DFT results

Y3NiAg2 [C2/m] | r2SCAN meta-GGA | unit-cell parameter a 8.670 angstrom | length of lattice vector b 4.997 angstrom | length of lattice vector c 6.172 angstrom | theoretical density 6.722 g cm⁻³ | mean distance to the closest neighbouring atom 3.036 angstrom | mean interatomic distance between nickel and its 8 nearest neighbouring atoms 3.045 angstrom
Mn2CoAl [F-43m] | N12 (remark: doubtful) | atomic volume 11.1 Å3/atom
InScY4Sb6 [Cm] | MACE-MPA-0 (machine-learned potential) | atomic volume 35.7 Å3/atom
BeO [P42/mnm] | DFT (PBEsol) | softest optical mode frequency at q = 0 (negative if unstable) 180.9 cm⁻¹ | Tr(κL)/3 at 300 K 214.2 W/(m K) | lattice thermal conductivity perpendicular to the c axis at 300 K 167.0 W/(m K) | lattice thermal conductivity in the c direction at 300 K 308.5 W/(m K) | direction-averaged lattice contribution to the thermal conductivity at 300 K with every element isotopically pure 216.3 W/(m K); vs measured: BeO (P63mc): thermal conductivity = 270 W/(m K) (ceramic, 323 K, 99.5% BeO), thermal conductivity = 209 W/(m K) (311 K); BeO (bromellite, P63mc): thermal conductivity = 370 W/(m K) (in the basal plane)
NaLiZnSe2 [P3m1] | AM05 (remark: without LO-TO splitting) | highest optical phonon frequency at Γ 380 cm⁻¹
Hg4SeTe3 [P3m1], on the lattice of Hg4STe3 | r2SCAN meta-GGA | softest optical mode frequency at q = 0 (negative if unstable) 13.45 cm⁻¹
WPdNi2 [I-4m2] | DFT-LDA | formation energy from the elements -0.09 eV/atom
TiPd2 [Immm] | DFT (PBEsol) | softest optical mode frequency at q = 0 (negative if unstable) 129.2 cm⁻¹
V2MoFe [Fm-3m] | vdW-DF | softest optical mode frequency at q = 0 (negative if unstable) 223.1 cm⁻¹
ZnTe [P63mc] | r2SCAN meta-GGA | softest optical mode frequency at q = 0 (negative if unstable) 26.97 cm⁻¹ | ε∞ (isotropic average) 7.782 | zero-frequency electronic refractive index (directional average) 2.790; vs measured: ZnTe (cubic, F-43m): refractive index = 2.684 (at 10000 nm); ZnTe (sphalerite, F-43m): electronic permittivity = 7.28
SiGe5P6 [Cm] | rVV10 | atomic volume 22.4 Å3/atom
Zr2TiN [P63/mmc] | PET-OMAD-S (machine-learned potential) | incompressibility 125 GPa